formula  symmetry  theory  remark  ΔE_mix vs. Pbam Se and Pbam S [meV atom⁻¹]
Se3S5  Cm  PBEsol+D3  doubtful: it includes the strain energy of another functional's geometry  25.56